PBEsol+DMFT gives a neutral Mo vacancy (site 3 of 3) in TaMo3Se7Te (space group P3m1) (36-atom cell) a largest long-lived d-shell local moment in the paramagnetic state of 0.241 μB and a largest equal-time local magnetic moment of any d shell of 1.786 μB. PBEsol+DMFT gives antiperovskite PdCo$_3$N a largest long-lived d-shell local moment in the paramagnetic state of 1.085 μB and a largest equal-time local magnetic moment of any d shell of 1.701 μB.